First-principles data

1. the gas-phase dissociation TaCl4(OSiMe3) → TaCl4 + OSiMe3: ωB97M-V//ωB97X-D3(BJ) (remark: not checked against measurements) bond dissociation energy at 0 K 4.84 eV
2. surface reaction Zn(C2H5)(ads) + RhCl(CO)2(ads) → Zn(C2H5)Cl(ads) + Rh(CO)2(ads) on Rh(111): RPBE//rev-vdW-DF2 (remark: no saddle was found on the path; a reactant or product has no intact minimum) energy of the proposed path's top above the separately adsorbed reactants 0.34 eV
3. gas-phase dissociation ZnMe(vinyl) → ZnMe + C2H3: PBE0-D3(BJ)//ωB97X-D3(BJ) (remark: not checked against measurements) bond dissociation energy at 0 K 3.34 eV
4. CoCp(CO)2 adsorbed on Ge(100)-(2×1), with one Cl on each dimer atom, coverage 0.78 per nm², intact: RPBE-D3//r2SCAN+rVV10 (remark: not checked against measurements) adsorption energy (negative if bound) -0.42 eV